First-principles data

Within r²SCAN+U, V<sub>2</sub>Si<sub>2</sub>O<sub>7</sub> in P-31m is found to have a shear modulus μ of 65 GPa and a Young's modulus of 172 GPa.
Within r²SCAN+rVV10, BiIn3Te2 in I4/mmm is found to have a shear modulus μ of 24 GPa and a Young's modulus of 62 GPa.
Cu<sub>5</sub>Ag<sub>3</sub>O<sub>4</sub> in C2/m was studied in r²SCAN+U, where its shear modulus μ equals 6 GPa and its Young's modulus equals 19 GPa.
Er3MgHg4 in Im-3m was studied in LDA, where its shear modulus μ equals 40 GPa and its Young's modulus equals 104 GPa.